With WC, we obtain for a neutral Sb-on-As antisite in Ga2AsSb [P3m1] (36-atom cell, from the pure elements) (remark: doubtful: it includes the strain energy of another functional's geometry) an energy of formation of 0.2 eV. Calculations on a neutral copper vacancy in RuCuAl4 intermetallic [R-3m, No. 166] (relative to the pure elements, supercell of 24 atoms) with r²SCAN (remark: doubtful: it includes the strain energy of another functional's geometry) yield an energy of formation of 1.3 eV. With SevenNet-0 (machine-learned potential), we obtain for a neutral hafnium vacancy (site 1 of 2) in hafnium nickel lead silicide Hf4Ni4PbSi3 [P-43m, No. 215] (relative to the pure elements, supercell of 24 atoms) an energy of formation of 3.2 eV. With PET-OMat-S (machine-learned potential), we obtain for a neutral yttrium-on-ruthenium antisite in yttrium ruthenium silicide YRu2Si2 [I4/mmm, No. 139] (relative to the pure elements, supercell of 25 atoms) an energy of formation of 3.1 eV.